First-principles data

With PBEsol ΔSCF on r2SCAN+rVV10 geometries, we obtain for a surface Co atom (bonded to 7 Si, and to Se of the adsorbate; 0.5 Å below the adsorbate-free surface's top heavy atom) beside reacted H2Se (split into HSe (on Co and Si) and H (on Co)) on pristine CoSi₂(111) terminated by a complete Si–Co–Si triple layer (0.91 nm⁻² coverage) (remark: its lab check passed, but had no case like this; other products may be lower) a Co 2p3/2 CLS relative to the substrate component of -0.19 eV.
With r2SCAN ΔSCF on r2SCAN+rVV10 geometries, we obtain for a surface Co atom (bonded to 9 Co, and to N and 3 Si of the adsorbate; level with the adsorbate-free surface's top heavy atom) beside reacted trisilylamine (split into H8NSi3 (on Co) and H (on Co)) on Co(0001) (clean surface) (1.19 nm⁻² coverage) (remark: its lab check passed, but had no case like this; other products may be lower; about the mean of a spin-split line) a Co 2p3/2 CLS relative to the substrate component of 0.06 eV, an initial-state component of the Co 2p3/2 binding energy shift with respect to the substrate line of 0.02 eV and a final-state component of the Co 2p3/2 CLS (referenced to the substrate line) of 0.04 eV.